r2SCAN+rVV10 run on C₆H₁₄Cl₄N₄ in Pnnm finished: rms vibrational amplitude of carbon along a single axis at T = 0 K = 0.061 Å, rms vibrational amplitude of hydrogen along a single axis at T = 0 K = 0.136 Å, rms vibrational amplitude of nitrogen along a single axis at T = 0 K = 0.065 Å, rms vibrational amplitude of chlorine along a single axis at T = 0 K = 0.067 Å
r2SCAN+rVV10 run on SnGeTe3 in P-31m finished: rms vibrational amplitude of tin along a single axis at T = 0 K = 0.045 Å, rms vibrational amplitude of germanium along a single axis at T = 0 K = 0.044 Å, rms vibrational amplitude of tellurium along a single axis at T = 0 K = 0.044 Å
r2SCAN+rVV10 run on C₂H₁₂ClNNa₂O₈P₂ in P2₁/m finished: rms vibrational amplitude of chlorine along a single axis at T = 0 K = 0.064 Å
r²SCAN run on MgPa₄O₁₀ in I4/m finished: rms vibrational amplitude of magnesium along a single axis at T = 0 K = 0.077 Å, rms vibrational amplitude of protactinium along a single axis at T = 0 K = 0.025 Å, rms vibrational amplitude of oxygen along a single axis at T = 0 K = 0.058 Å
r²SCAN run on Y₄MnOSe₆ in P6₃mc finished: rms vibrational amplitude of yttrium along a single axis at T = 0 K = 0.045 Å, rms vibrational amplitude of manganese along a single axis at T = 0 K = 0.051 Å, rms vibrational amplitude of oxygen along a single axis at T = 0 K = 0.056 Å, rms vibrational amplitude of selenium along a single axis at T = 0 K = 0.044 Å
r2SCAN+U run on CaZnCo₂F₈ in Cmmm finished: rms vibrational amplitude of calcium along a single axis at T = 0 K = 0.050 Å, rms vibrational amplitude of zinc along a single axis at T = 0 K = 0.043 Å, rms vibrational amplitude of cobalt along a single axis at T = 0 K = 0.042 Å, rms vibrational amplitude of fluorine along a single axis at T = 0 K = 0.067 Å
r²SCAN run on CaLa₂B₁₀O₁₉ in C2 finished: rms vibrational amplitude of calcium along a single axis at T = 0 K = 0.047 Å, rms vibrational amplitude of lanthanum along a single axis at T = 0 K = 0.032 Å, rms vibrational amplitude of boron along a single axis at T = 0 K = 0.051 Å, rms vibrational amplitude of oxygen along a single axis at T = 0 K = 0.054 Å
r²SCAN run on ilmenite KSbO₃ finished: rms vibrational amplitude of potassium along a single axis at T = 0 K = 0.057 Å, rms vibrational amplitude of antimony along a single axis at T = 0 K = 0.031 Å, rms vibrational amplitude of oxygen along a single axis at T = 0 K = 0.057 Å
r²SCAN run on MnRhAs in P6̄2m finished: rms vibrational amplitude of manganese along a single axis at T = 0 K = 0.049 Å, rms vibrational amplitude of rhodium along a single axis at T = 0 K = 0.038 Å, rms vibrational amplitude of arsenic along a single axis at T = 0 K = 0.039 Å
r²SCAN run on phi-AgIn₂ in I4/mcm finished: rms vibrational amplitude of silver along a single axis at T = 0 K = 0.047 Å, rms vibrational amplitude of indium along a single axis at T = 0 K = 0.049 Å
r²SCAN run on NaAgZr₂F₁₁ in P1̄ finished: rms vibrational amplitude of sodium along a single axis at T = 0 K = 0.075 Å, rms vibrational amplitude of silver along a single axis at T = 0 K = 0.039 Å, rms vibrational amplitude of zirconium along a single axis at T = 0 K = 0.037 Å, rms vibrational amplitude of fluorine along a single axis at T = 0 K = 0.074 Å
r²SCAN run on ZrNi₂Al₅ in I4/mmm finished: rms vibrational amplitude of zirconium along a single axis at T = 0 K = 0.032 Å, rms vibrational amplitude of nickel along a single axis at T = 0 K = 0.042 Å, rms vibrational amplitude of aluminum along a single axis at T = 0 K = 0.050 Å